[GGA-PBEsol] monoclinic Pb3HgSTe3 in Pm (remark: doubtful): ε_∞ (isotropic average) = 14.31, static refractive index n(0) averaged over directions = 3.782
[r²SCAN+D3(BJ)-ATM] tetragonal K2LiScI6 (potassium lithium scandium iodide) in I4/m: ε_∞ (isotropic average) = 3.864, static refractive index n(0) averaged over directions = 1.966, birefringence (n_e − n_o) = -0.027
[GGA-PBEsol] tetragonal K2CdSiTe4 in I-42m, [110], [001] shear strain component = +1.2% (remark: doubtful): ε_∞ (isotropic average) = 7.354, static refractive index n(0) averaged over directions = 2.712
[r²SCAN+D3(BJ)] tetragonal MgInAlSe4 (magnesium indium aluminum selenide) in I-4: ε_∞ (isotropic average) = 5.326, static refractive index n(0) averaged over directions = 2.308, birefringence (n_e − n_o) = 0.038
[r²SCAN+D3(BJ)] Y2InGaN4 in Amm2: ε_∞ (isotropic average) = 6.577, static refractive index n(0) averaged over directions = 2.565
[r²SCAN] La2CdPbO4Br2 in Amm2: ε_∞ (isotropic average) = 4.275, static refractive index n(0) averaged over directions = 2.068
[r²SCAN+D3(BJ)] ZnSnO3 in Pnma: ε_∞ (isotropic average) = 4.474, static refractive index n(0) averaged over directions = 2.115
[r²SCAN] MgAsO3 in R-3: ε_∞ (isotropic average) = 4.997, static refractive index n(0) averaged over directions = 2.235, birefringence (n_e − n_o) = -0.073
[HLE16] monoclinic LiCu2VS3Se in Cm (remark: doubtful): ε_∞ (isotropic average) = 4.429, static refractive index n(0) averaged over directions = 2.105
[GGA-PBEsol] tetragonal B2AsP in P-4m2, superlattice with a 2 + 2 repeat (remark: doubtful): ε_∞ (isotropic average) = 9.614, static refractive index n(0) averaged over directions = 3.101
[r²SCAN] rhombohedral Ba2NF in R-3m (remark: doubtful): ε_∞ (isotropic average) = 4.817, static refractive index n(0) averaged over directions = 2.195
[r²SCAN+D4] tetragonal CuAlBr4 (copper aluminum bromide) in I-4: ε_∞ (isotropic average) = 3.425, static refractive index n(0) averaged over directions = 1.851, birefringence (n_e − n_o) = 0.044
[GGA-PBEsol] orthorhombic BaS3 (barium sulfide) in Aea2, +2.4% axial strain along [010] at fixed cross-section (remark: doubtful): ε_∞ (isotropic average) = 5.269, static refractive index n(0) averaged over directions = 2.296
[DFT-LDA] monoclinic CsRbTlInO4 in P2/m: ε_∞ (isotropic average) = 4.882, static refractive index n(0) averaged over directions = 2.210
[r²SCAN+D4] Rb6Au4BrCl in I4/mmm: ε_∞ (isotropic average) = 4.276, static refractive index n(0) averaged over directions = 2.068
[r²SCAN] orthorhombic ordered Sr0.5Ca0.5TiO3 in Imm2: ε_∞ (isotropic average) = 5.554, static refractive index n(0) averaged over directions = 2.357